Computed values

Formula  Symmetry  System  Functional  Photon energy of the first bright exciton, with its try's spin-orbit shift [eV]
calcium dioxide  #15  gap: G0W0  derived from HSE06, and from the Bethe-Salpeter equation (on r²SCAN's bands, from G0W0's gap), with any spin-orbit correction  6.16
ordered Mg₀.₇₅Zn₀.₂₅O  #8  -  derived from the Bethe-Salpeter equation (on r²SCAN's bands, from G0W0's gap), with any spin-orbit correction  4.92
HfTiSn₂O₆  #146  gap: G0W0  derived from HSE06, and from the Bethe-Salpeter equation (on r²SCAN's bands, from G0W0's gap), with any spin-orbit correction  3.21
NaDy₂NbO₆  #14  gap: G0W0  derived from HSE06, and from the Bethe-Salpeter equation (on r²SCAN's bands, from G0W0's gap), with any spin-orbit correction  4.80
ordered Hf₀.₂₅Ti₀.₇₅O₂  #115  gap: G0W0  derived from HSE06+D3, and from the Bethe-Salpeter equation (on r²SCAN's bands, from G0W0's gap), with any spin-orbit correction  3.91
K₃NbO₄  #13  gap: G0W0  derived from the Bethe-Salpeter equation (on r²SCAN's bands, from G0W0's gap), with any spin-orbit correction  4.54
titanium tellurite  #206  gap: G0W0  derived from HSE06+D3, and from the Bethe-Salpeter equation (on r²SCAN's bands, from G0W0's gap), with any spin-orbit correction  4.06